Calculated properties

crystal  symmetry  case  functional  remark  isotropic ⁷³Ge hyperfine coupling a [MHz]  axial ⁷³Ge hyperfine coupling b (A∥ = a + 2b) [MHz]
zinc-blende SiGe  F-43m  interstitial Si, an ordered alloy, charge -1, spin 1/2, about C1 symmetry, nucleus: Ge with 2 Ge at 2.39 to 2.59 Å and 2 Si at 2.53 to 2.55 Å, part of the defect and with the most spin  r2SCAN on HSE06 geometries  the state is in doubt; probably depends on the cell's size; the isotropic part lacks core polarization  0.45  -8.40